DFT results

wurtzite Zn0.67Mg0.33O with Sc on 8.33% of the cation sites and compensating vacancies on 4.17% of the cation sites, stress-free, one quasi-random Zn26Mg16Sc4O48 cell
functional: HSE06 on r2SCAN+rVV10 geometries
remark: this method missed its lab check
theoretical energy band gap (counting any defect levels): 3.33 eV